Y<sub>6</sub>Bi<sub>2</sub>AsTe<sub>3</sub> in C2/m, no. 12
functional: r2SCAN+rVV10
resistivity times mean free path along worst axis: 47.3 ×10⁻¹⁶ Ω m²